Computed values

- IrI4 [C2/m]: r2SCAN+rVV10 dNN(Ir–I) 2.66 Å, closest I–I contact distance 2.78 Å